Relaxed structures from a DFT study of these cases:
- interstitial O in Al2Ti (Cmmm)
- interstitial O next to a vacancy of Ti in Al2Ti (Cmmm)
- interstitial O next to a vacancy of Al in Al2Ti (Cmmm)

They can include metastable forms and reference structures, such as a clean host or a free molecule. Learned potentials proposed many of the starting structures, and made any amorphous part.

A periodic cell (Al143OTi72), relaxed in r2SCAN:
216
Lattice="-11.747 0 11.9692 11.747 0 11.9692 -11.747 12.0779 0" pbc="T T T"
Al -1.956 2.077 1.994
Al -3.917 3.957 1.995
Al -5.884 6.048 1.994
Al -7.845 8.15 2.004
Al -11.762 12.058 2.006
Al -9.789 12.033 3.939
Al -1.962 0.001 3.994
Ti -3.919 1.892 3.99
Ti 0.005 1.889 3.988
Ti -1.956 4.147 3.987
Ti -5.877 4.152 3.987
Al -7.833 6.049 3.983
Al -3.915 6.039 3.988
Ti -9.789 7.947 3.982
Ti -5.87 7.933 3.99
Ti -11.772 10.172 3.984
Ti -7.807 10.172 3.984
Al -3.915 0.002 5.983
Al 0.007 0 5.973
Al 3.909 0 5.973
Al -5.874 2.087 5.983
Al -1.955 2.084 5.98
Al 1.958 2.075 5.977
Al -7.832 3.96 5.979
Al -3.916 3.956 5.982
Al 0.002 3.952 5.985
Al -9.789 6.045 5.976
Al -5.876 6.04 5.982
Al -1.957 6.037 5.984
Al -11.749 8.126 5.98
Al -7.829 8.126 5.98
Al -3.916 8.122 5.984
Al -13.709 9.995 5.987
Al -9.789 10 5.952
Al -5.87 9.995 5.987
Al -5.865 0.008 7.976
Al -1.952 0.001 7.973
Al 1.958 0 7.971
Al 5.867 0.001 7.973
Ti -7.83 1.895 7.976
Ti -3.91 1.894 7.977
Ti 0.003 1.889 7.976
Ti 3.912 1.889 7.976
Ti -1.957 4.149 7.979
Ti 1.958 4.147 7.982
Ti -9.789 4.156 7.973
Ti -5.875 4.15 7.98
Al -11.746 6.04 7.978
Al -7.833 6.04 7.978
Al -3.919 6.036 7.977
Al -0.001 6.036 7.983
Ti -13.701 7.927 7.98
Ti -9.789 7.932 7.971
Ti -5.877 7.927 7.98
Ti -1.967 7.924 7.976
Ti -15.655 10.191 7.977
Ti -11.743 10.187 7.968
Ti -7.836 10.187 7.968
Ti -3.924 10.191 7.977
Al -7.81 0.019 9.964
Al -3.903 0.004 9.971
Al 7.818 0.004 9.971
Al -9.789 2.07 9.962
Al -5.87 2.089 9.976
Al -1.952 2.085 9.972
Al 1.958 2.081 9.973
Al 5.868 2.085 9.972
Al -11.744 3.949 9.975
Al -7.834 3.949 9.975
Al -3.915 3.957 9.976
Al 0.001 3.956 9.976
Al 3.914 3.956 9.976
Al -13.701 6.037 9.975
Al -9.789 6.035 9.975
Al -5.877 6.037 9.975
Al -1.962 6.035 9.975
Al 1.958 6.034 9.986
Al -15.655 8.119 9.973
Al -11.744 8.122 9.972
Al -7.834 8.122 9.972
Al -3.924 8.119 9.973
Al -0.033 8.1 9.953
Al -17.593 9.996 9.958
Al -13.699 9.993 9.973
Al -9.789 9.994 9.97
Al -5.879 9.993 9.973
Al -1.985 9.996 9.958
Al -11.744 12.076 9.971
Al -7.835 12.076 9.971
Al -5.84 0.023 11.967
Al -1.951 -0.001 11.969
Al 1.958 -0.001 11.969
Al 5.866 -0.001 11.969
Al 9.756 0.023 11.967
Ti -11.735 1.863 11.975
Ti -7.843 1.863 11.975
Ti -3.903 1.896 11.97
Ti 0.002 1.89 11.969
Ti 3.913 1.89 11.969
Ti 7.818 1.896 11.97
Ti -13.703 4.145 11.97
Ti -9.789 4.129 11.969
Ti -5.875 4.145 11.97
Ti -1.954 4.152 11.971
Ti 1.958 4.15 11.972
Ti 5.87 4.152 11.971
Al -15.662 6.039 11.972
Al -11.744 6.033 11.97
Al -7.834 6.033 11.97
Al -3.917 6.039 11.972
Al 0.002 6.047 11.976
Al 3.913 6.047 11.976
Ti -17.624 7.932 11.968
Ti -13.701 7.928 11.969
Ti -9.789 7.927 11.97
Ti -5.877 7.928 11.969
Ti -1.954 7.932 11.968
Ti 1.958 7.959 11.983
Ti -19.484 10.196 11.954
Ti -15.661 10.192 11.971
Ti -11.744 10.187 11.971
Ti -7.834 10.187 11.971
Ti -3.918 10.192 11.971
Ti -0.095 10.196 11.954
Al -21.536 12.041 12.034
Al -3.905 0.005 13.966
Al 0.003 -0.001 13.965
Al 3.913 -0.001 13.965
Al 7.82 0.005 13.966
Al -9.789 2.077 13.981
Al -5.875 2.077 13.964
Al -1.953 2.086 13.965
Al 1.958 2.085 13.964
Al 5.869 2.086 13.965
Al -11.745 3.95 13.963
Al -7.833 3.95 13.963
Al -3.914 3.957 13.964
Al 0.002 3.96 13.963
Al 3.913 3.96 13.963
Al -13.702 6.038 13.964
Al -9.789 6.035 13.963
Al -5.877 6.038 13.964
Al -1.947 6.048 13.964
Al 1.958 6.059 13.958
Al -15.659 8.121 13.964
Al -11.745 8.121 13.966
Al -7.834 8.121 13.966
Al -3.92 8.121 13.964
Al 0.013 8.15 13.973
Al -17.613 10 13.967
Al -13.7 9.993 13.965
Al -9.789 9.993 13.966
Al -5.878 9.993 13.965
Al -1.965 10 13.967
Al -19.564 12.058 13.975
Al -5.869 0.001 15.963
Al -1.954 0 15.962
Al 1.958 0.001 15.963
Al 5.87 0 15.962
Ti -7.837 1.889 15.957
Ti -3.912 1.892 15.959
Ti 0.001 1.892 15.958
Ti 3.915 1.892 15.958
Ti -5.875 4.147 15.956
Ti -9.789 4.153 15.963
Ti -1.954 4.152 15.956
Ti 1.958 4.154 15.953
Al -11.746 6.039 15.961
Al -7.832 6.039 15.961
Al -3.916 6.039 15.957
Al 0.002 6.049 15.952
Ti -13.701 7.929 15.962
Ti -9.789 7.929 15.963
Ti -5.878 7.929 15.962
Ti -1.961 7.933 15.959
Ti -15.663 10.189 15.957
Ti -11.743 10.187 15.963
Ti -7.835 10.187 15.963
Ti -3.916 10.189 15.957
Al -5.876 2.084 17.95
Al 0.001 3.96 17.949
Al -3.916 0.002 17.952
Al 0.001 0.002 17.956
Al 3.915 0.002 17.956
Al -1.958 2.087 17.952
Al 1.958 2.089 17.95
Al -7.834 3.952 17.954
Al -3.916 3.956 17.951
Al -9.789 6.042 17.961
Al -5.874 6.037 17.953
Al -1.955 6.04 17.951
Al -11.744 8.125 17.965
Al -7.834 8.125 17.965
Al -3.915 8.122 17.953
Al -13.705 9.994 17.957
Al -9.789 9.995 17.969
Al -5.874 9.994 17.957
Al -1.966 0.008 19.945
Ti -3.921 1.894 19.946
Ti -0.001 1.895 19.945
Ti -5.874 4.149 19.948
Ti -1.956 4.15 19.949
Al -3.912 6.036 19.947
Ti -5.864 7.924 19.945
Al 1.958 0.024 19.953
Al -7.83 6.036 19.953
Ti -9.789 7.926 19.984
Ti -11.755 10.2 19.967
Ti -7.824 10.2 19.967
Al -9.789 10.007 21.839
Al -0.022 0.019 21.934
Al -1.962 2.089 21.946
Al -3.917 3.957 21.945
Al -5.869 6.035 21.944
Al -7.799 8.1 21.922
O -9.789 10.094 23.768
